DFT results

* Si2GeO6 (space group C222), -1.5% biaxial strain in the (100) plane: rigid-ion Morse (force field) energy relative to the unstrained cell 3.978 meV/atom, mean in-plane stress, positive in tension -2.842 GPa
* rock-salt NaF (space group Fm-3m), +2% biaxial strain in the (001) plane, other dimensions held: PBE energy relative to the unstrained cell 3.298 meV/atom, mean in-plane stress, positive in tension 1.957 GPa
* scheelite SrWO4 (space group I4_1/a, no. 88), +1.2% uniaxial strain along [001]: PET-MAD-S 1.6 (machine-learned potential) energy relative to the unstrained cell 0.511 meV/atom, uniaxial stress, positive in tension 0.939 GPa
* Pt3Pd5Ge8 (space group Pm, no. 6), +1% biaxial strain in the (100) plane: MACE-MPA-0 (machine-learned potential) energy relative to the unstrained cell 1.532 meV/atom, mean in-plane stress, positive in tension 1.468 GPa
* Hf2Ti2S4TeSe3, ultrathin sheet, +0.75% uniaxial strain along a shortest lattice vector: PBEsol energy relative to the unstrained cell 0.379 meV/atom, uniaxial stress, positive in tension 0.520 N/m
* TiWO5 (space group Amm2, no. 38), +1.2% biaxial strain in the (001) plane: PET-OMAD-S (machine-learned potential) energy relative to the unstrained cell 5.880 meV/atom, mean in-plane stress, positive in tension 5.902 GPa
* NaNb4O5F (space group P4/mmm, no. 123), +1% biaxial strain in the (001) plane: PET-OMAD-S (machine-learned potential) energy relative to the unstrained cell 3.436 meV/atom, mean in-plane stress, positive in tension 4.160 GPa
* ZrTiSi4 (space group Pmmn, no. 59), +2% biaxial strain in the (010) plane: SevenNet-0 (machine-learned potential) energy relative to the unstrained cell 5.664 meV/atom, mean in-plane stress, positive in tension 2.894 GPa
* h-BN (space group P63/mmc), -3% uniaxial strain along [1-100], other dimensions held: LDA energy relative to the unstrained cell 24.17 meV/atom, uniaxial stress, positive in tension -29.71 GPa
* 2H-AuAlO2 (space group P6_3/mmc, no. 194), +1% biaxial strain in the (0001) plane: SevenNet-0 (machine-learned potential) energy relative to the unstrained cell 1.999 meV/atom, mean in-plane stress, positive in tension 2.751 GPa
* ZrSi2O6 (space group C222), +4.5% shear strain between [001] and [100]: PBE energy relative to the unstrained cell 2.053 meV/atom, shear stress 0.917 GPa
* CoFePt2Ni4 (space group Pmmm, no. 47), +1.6% biaxial strain in the (001) plane, other dimensions held: EAM (force field) energy relative to the unstrained cell 7.280 meV/atom, mean in-plane stress, positive in tension 6.016 GPa